First-principles data

ωB97X-D3(BJ) gives gaseous GaMe3(py)⁺ (doublet, cation of: trimethyl(pyridine)gallium) a Hirshfeld charge q(Ga) of 0.52 e, a lowest sum of Hirshfeld atomic charges over one CH3 ligand of -0.08 e, a Hirshfeld charge per methyl ligand (most positive value) of 0.21 e, a Hirshfeld charge on the coordinated pyridine of 0.44 e, a spin population (Hirshfeld) of the gallium atom of 0.12 and a lowest integrated Hirshfeld spin density on a single CH3 ligand of 0.04. r2SCAN with half a core hole gives an O atom (neighbours Ga at 1.84 Å (which has 4 O), Zn at 2.01 Å (4 O), In at 2.11 Å (6 O), In at 2.59 Å (7 O)) in amorphous In-Ga-Zn oxide (In:Ga:Zn = 1:2:1) (defect-free, quenched sample 7, 1 eV broadening, energy scale calibrated to ZnO's measured peak) (remark: such values missed their lab check; a learned potential made the glass) an oxygen K-edge photoabsorption onset (defined by σ reaching 0.25 Mb) of 532.39 eV, an O K-edge absorption centroid position in the 528–548 eV window of 538.77 eV, a photon energy of the 1st of 2 absorption maxima at the oxygen K edge of 534.5 eV and an O K-edge NEXAFS peak energy (2nd peak out of 2) of 537.8 eV.